Formula	Space group	Functional	Elastic Debye temperature [K]
monoclinic Cs$_{5}$HBr$_{2}$F$_{2}$	C2/m, no. 12	PBEsol	127.7
rhombohedral ordered NaSn$_{0.5}$Ge$_{0.5}$Cl$_{3}$	R3, no. 146	HISS	130.2
tetragonal Co$_{2}$RuV	P4/mmm, no. 123	SOGGA	588.4
GaAl3Sb3As	Pm	PET-OMAD-S (machine-learned potential)	282.1